First-principles data

formula; theory; remark; r(Rh···H) of the scissile bond in the transition structure [angstrom]; hydrogen–hydrogen distance in the transition state (bond being made) [angstrom]; ν‡ (magnitude of the imaginary frequency, fixed slab) [cm^-1]; net QTAIM charge on the adsorbate in the transition state [e]; ZPE correction to the forward barrier [eV]
reaction RhH* + H* → Rh* + H2* on Si-terminated MnP-type RhSi(011) (axes b < a < c); rev-vdW-DF2; "the saddle is only one stage's, and another may be higher; DFT didn't follow the whole path"; 1.64; 1.24; 288; -0.51; -0.12
the reaction RhH(CO)2* + H* → Rh(CO)2* + H2* on Rh(111); rev-vdW-DF2; the barrier may be too low, as DFT didn't follow the whole path; 2.37; 1.06; 260; 0.03; -0.04